DFT results

When tetragonal PbSiGe6 (#82) is calculated with r2SCAN, the density of states within about 0.4 eV of the Fermi level is 0.035 states/eV per atom, the highest zone-centre vibration of the computed cell is 362.6 cm⁻¹ and the energy of mixing from PbGe3 and SiGe3 in the I-42d structure is 26.54 meV/atom.
When monoclinic Pb6S5 (#12) is calculated with mBEEF, the density of states within about 0.4 eV of the Fermi level is 0.135 states/eV per atom.
When Ti10CdIn (C2/m) is calculated with PBEsol, the density of states within about 0.4 eV of the Fermi level is 1.324 states/eV per atom, the shear modulus (Hill average) is 43.82 GPa, the Young's modulus (Hill average) is 116.7 GPa, the highest zone-centre vibration of the computed cell is 256.4 cm⁻¹, the energy of mixing from Ti5In and Ti5Cd in the Cmmm structure is -2.339 meV/atom and the Poisson's ratio (Hill average) is 0.331.
We ran HSE06 on monoclinic La3Fe6Si2Ge (#12) and found that its density of states within about 0.4 eV of the Fermi level is 0.531 states/eV per atom, its spin polarisation near the Fermi level is -43.80 % and its largest spin moment on one atom is 2.822 μB.
When Ru2N (Pnnm) (on the lattice of Ru2C) is calculated with r2SCAN+SOC, the density of states within about 0.4 eV of the Fermi level is 0.850 states/eV per atom.
We ran LDA on tetragonal Sc3ZnAlIn (#139) and found that its density of states within about 0.4 eV of the Fermi level is 0.667 states/eV per atom.
We ran vdW-DF-cx on rhombohedral Ni5AuSn6 (#148) and found that its density of states within about 0.4 eV of the Fermi level is 0.486 states/eV per atom.
We ran LDA on orthorhombic CuAgIn4Sn4 (#38) and found that its density of states within about 0.4 eV of the Fermi level is 0.451 states/eV per atom.
We ran r2SCAN on orthorhombic Nb3Pd (#65) and found that its density of states within about 0.4 eV of the Fermi level is 0.851 states/eV per atom.
When monoclinic InGa4N4Sb (#8) is calculated with HSE06, the density of states within about 0.4 eV of the Fermi level is 0.088 states/eV per atom.
When triclinic Pd2AlGaTe8 (#2) is calculated with PBEsol, the density of states within about 0.4 eV of the Fermi level is 0.466 states/eV per atom, the shear modulus (Hill average) is 24.45 GPa, the Young's modulus (Hill average) is 64.93 GPa, the highest zone-centre vibration of the computed cell is 275.4 cm⁻¹, the energy of mixing from PdAlTe4 and PdGaTe4 in the C2/m structure is 1.119 meV/atom and the Poisson's ratio (Hill average) is 0.328.
We ran rVV10 on hexagonal niobium diselenide (NbSe2) (#194) and found that its density of states within about 0.4 eV of the Fermi level is 0.650 states/eV per atom.